[HSE06] YAl3N4 [Cm], Pb on Al's site, an ordered alloy, on the 2a site with 4 N neighbours at a mean 1.96 Å (remark: spin-orbit coupling matters here, and is left out; a charge may not be stable; the host's gap may be too narrow; this method missed its lab check): trap level Et − Ev (2-/-) = 3.64 eV, trap depth Ec − Et (2-/-) = 0.09 eV, trap level Et − Ev (3-/2-) = 3.65 eV, trap depth Ec − Et (3-/2-) = 0.08 eV
[DD-PBE0 on HSE06 geometries] wurtzite aluminum nitride [P6₃mc], scandium-hafnium pair (Sc_Al–Hf_Al), charge -1, spin 1, about Cs symmetry, nucleus: N with 3 Al at 1.86 to 1.87 Å, 1 Sc at 2.13 Å and 1 Hf at 2.79 Å, 2.79 Å from the atom with the most spin: isotropic ¹⁴N hfcc = 1.46 MHz, axial part b of the ¹⁴N hyperfine interaction (A∥ = a_iso + 2b) = -0.62 MHz, ¹⁴N nuclear quadrupole coupling constant = -1.19 MHz, spin density integrated over the atom's Voronoi cell = 0.074 electrons
[r2SCAN+rVV10] hydroxylated (010) surface of β-Ga₂O₃ with OH densities of 5.8 nm⁻² (terminal) and 5.8 nm⁻² (bridging), surface Ga atom (bonded to 4 O, and to O of the adsorbate; 1.9 Å below the adsorbate-free surface's top heavy atom) beside reacted atomic O (turned into HO2 (with OH from the slab, on Ga)), coverage 0.73 per nm² (remark: other products may be lower): d_min(Ga–O) = 1.87 Å, longest Ga–O bond length = 2.02 Å, distance from surface Ga to the bonded O atom of the adsorbate = 1.88 Å
[BEEF-vdW on rev-vdW-DF2 geometries] bare θ-TaN(0001), ending in Ta, ordered monolayer of the amine C12H27N (R-NH2 → RNH2*, R = dodecyl), 3.84 molecules per nm², 2 per cell (remark: not checked against measurements): work function of the bare surface = 5.25 eV
[rev-vdW-DF2] bare (0001)-oriented Ru, band of the Ru-C stretch of CH bonded to two C and Ru (mixed with the skeletal bend at CH bonded to two C and Ru; one mode per cell) at the reacting site before the step C5H5* → C5H4* + H* (earlier: Cp is adsorbed alone), 1.0 nm² cell (remark: not checked against measurements): infrared intensity per cell for polarization perpendicular to the surface = 0.0 km/mol
[r²SCAN] ZnO in the flat-layer P6_3/mmc-type hexagonal structure (planarity imposed), cation sites 2.08% occupied by Ce and 2.08% vacant for charge neutrality, stress-free, one quasi-random Zn46CeO48 cell (remark: not checked against measurements): relative energy with respect to the wurtzite phase = 117.7 meV per formula unit
[rev-vdW-DF2] reaction Al(CH3CH(CH2)CH3)3* → Al(CH3CH(CH2)CH3)2* + CH3CH(CH2)CH3* on Al-terminated RuAl(100) precovered with 1.9 CH3CH(CH2)CH3 per nm², 1.61 nm² cell (remark: this method missed its lab check on clean surfaces' barriers): forward activation barrier from the adsorbed reactant = 0.80 eV
[RPBE//rev-vdW-DF2] reaction Mo((CH₃)₃CN)2(NH₃)* = Mo((CH₃)₃CN)2* + NH₃* on the β-Mo₂N(001) surface terminated by Mo/N (remark: the program warned about an electronic state): forward activation barrier from the adsorbed reactant = 0.29 eV
[r2SCAN+rVV10] low-cristobalite SiO₂(101) (single-silanol coverage: 4.9 nm⁻²), band of the torsion of OH bonded to Si (one mode per cell) at the reacting site before the step Zn-O-H* + HfCl4 → Zn-O-HfCl3* + HCl (earlier: ZnMe2 binds at O-H and loses Me as CH4, then H2O replaces the grafted group's Me with OH, releasing CH4), 1.6 nm² cell: band composition (share of the assigned motion) = 78 %
[r2SCAN+rVV10] a single Pd adatom on 4H-SiC(0001), with one H on each top Si atom (remark: this method missed its lab check on metal adatoms): adatom adsorption energy, E_ads = E(slab+atom) − E(slab) − E(atom) = -2.728 eV
[r²SCAN] amorphous In-Ga oxide (In:Ga = 3:1), O atom (bonded to 4 In; 3.47 Å from the defect) at interstitial H (charge -1; as a hydroxyl; nearest metals In at 2.6 Å, In at 2.6 Å, In at 2.9 Å, In at 3.2 Å and In at 3.5 Å) (remark: not checked against measurements; a learned potential made the glass; metals trap two of the electrons, and in HSE06 such forms are almost never as stable as charge +1; without the cell's charged background, about 0.2 eV higher per unit of positive charge; with the core hole its sign may differ): O 1s binding energy shift without final-state effects, relative to the O average in the defect-free film = -0.40 eV, initial-state oxygen 1s core-electron binding energy minus that of the same atom without the defect = -0.11 eV
[PBEsol] C-type scandium oxide, germanium at an interstitial site (Geᵢ), in the lowest form on its migration path (remark: not checked against measurements): lowest principal elastic dipole moment at charge 0 (positive sign: defect expands the lattice) = 15.3 eV, intermediate eigenvalue of the elastic dipole tensor in charge state 0 (positive for lattice expansion) = 15.3 eV, highest principal component of the elastic dipole tensor, P_max (charge state 0, positive for expansion of the host) = 20.4 eV
[r2SCAN+rVV10] one Se atom on free-standing monolayer 1H-WSe2 with two Se vacancies, one in each face and as close as they can be, at the transition state for passing through (remark: bonds of the sheet break open; changing places with one of the sheet's atoms may be far easier; within the noise): ν̃ of the 3rd highest guest mode (rigid sheet, harmonic, imaginary as negative) = -69 1/cm
[r²SCAN] BP [F-43m], (100) surface, 18.1 Å slab, cut between atomic planes 1.13 Å apart, with P outermost on one side and B on the other, reconstructed in a cell of 3.21 × 6.41 Å, on the side cut with P outermost, for the P atom 2.06 Å below the outermost atom (remark: may depend on the slab's thickness): Bader effective charge Q = -0.56 e, shortest phosphorus-boron distance = 1.986 Å
[rev-vdW-DF2] bare tetragonal SrTiO3(001), TiO2-ended, ordered monolayer of the phosphonic acid C6H7O3P (R-PO(OH)2 → RPO3H* + H*, R = phenyl, H* on a surface anion), 3.3 molecules per nm², 1 per cell (remark: this kind of calculation missed its lab check; such tilts were far too large): θ_tilt of the chains (vs surface normal) = 26 degrees
[optB86b-vdW on r2SCAN geometries] Ta [Im-3m], Li migration by the vacancy mechanism, on Ta's site, paired with a vacancy of Ta (remark: not checked against measurements): migration energy for three-dimensional diffusion = 0.83 eV, E_saddle,max (solute hops) − E_min (solute–vacancy pair) = 0.34 eV, binding energy of the solute–vacancy pair (positive values mean binding) = 0.26 eV
[r2SCAN ΔSCF on r2SCAN+rVV10 geometries] surface-hydroxylated m-HfO₂(1̄11) (2.3 OH_t and 2.3 OH_br per nm²), surface Hf atom (bonded to 6 O, and to O of the adsorbate; 1.6 Å below the adsorbate-free surface's top heavy atom; one of 3 alike) beside intact adsorbed Co(CO)3(NO), coverage 0.76 per nm² (remark: its lab check passed, but had no case like this; a bond of the surface opens; less sure for a transition metal in a compound): ΔBE(Hf 4f7/2) vs. the substrate peak = 0.18 eV, Hf 4f7/2 XPS shift due to initial-state effects, measured from the substrate's own peak = 0.14 eV, final-state contribution to the Hf 4f7/2 core-level shift relative to the substrate peak = 0.04 eV
[r²SCAN] orthorhombic TiSi₂ (titanium disilicide) [Fddd], V_Ti–S complex (remark: not checked against measurements; the lowest interstitial has a host atom off its site, which may take a high barrier to reach): log10 of the vacancy-to-host-atom ratio at which half of the sulfur is trapped at 800 °C = -10.8
[rev-vdW-DF2] reaction C2H2* → 2 CH* on Si-terminated ZrSi2(021) (axes c < a < b): d(C–C) at the saddle point for the bond being cleaved = 2.15 Å, absolute value of the transition-state imaginary frequency, frozen slab = 320 1/cm, net Bader charge of the adsorbate at the transition state = -2.54 e, ZPE correction to Ea,fwd = -0.11 eV
[rev-vdW-DF2] Cu(CF3C(O)CC(CF3)O) adsorbed on Al/Cu-terminated θ-CuAl2(101) (remark: this method missed its lab check): formation energy with Cu(s), H₂O(g), CH₄(g), HF(g) and H₂(g) as reference species = 8.43 eV
[one-shot HSE06 on r2SCAN+rVV10 orbitals and geometries] a free-standing (101) film of 8 cation layers cut from polar orthorhombic (Pca21) Hf0.5Zr0.5O2, polar axis c, Hf and Zr in alternate planes, with 1 × (O replaced by NH) on each face per 37 Å² cell (remark: not checked against measurements; includes the effect of the field from its faces' net charge; it may have no barrier to the lower form; only metastable): excess energy normalised to surface area, averaged over both sides, taking the crystal and free NH₃ and H₂O at 0 K as zero = 2.201 J/m², relative energy (references: monoclinic P21/c bulk, free NH₃ and free H₂O, 0 K) = 698.2 meV per cation
[HSE06 ΔSCF on r2SCAN+rVV10 geometries] bare zinc-blende ZnS(110), N atom (bonded to 2 C, and to Zn of the surface) of intact adsorbed pyridine, coverage 0.82 per nm² (remark: its lab check passed, but had no case like this; less sure, as electrons probably drifted into a level that the hole pulls down): BE(N 1s) relative to E_vac of the surface prior to adsorption (single-line experimental calibration) = 405.31 eV
[HSE06] α-gallium nitride, cadmium-cadmium pair (Cd_Ga–Cd_Ga), charge +1, spin 3/2, about C1 symmetry, nucleus: N with 3 Ga at 1.94 to 1.96 Å and 1 Cd at 2.23 Å, 3.6 Å from the atom with the most spin: ¹⁴N HFC principal value Aii (lowest in magnitude) = -2.13 MHz, principal component of A(¹⁴N) with the second-largest magnitude = -2.46 MHz, largest-magnitude principal value of the ¹⁴N hyperfine tensor = 22.7 MHz, core contribution to A_iso(¹⁴N) = -8.66 MHz
[RPBE//r2SCAN+rVV10] Ge(110), with one H on each top Ge atom, etch step (*Ge)(*GeH)2GeH + HCl(g) → (*GeH)2GeHCl + *GeH (HCl breaking the Ge-Ge back bond), 1.36 nm² cell (remark: not checked against measurements): energy of adsorption before reaction (negative = favourable) = 0.05 eV, reaction energy from separated reactants to product = 0.25 eV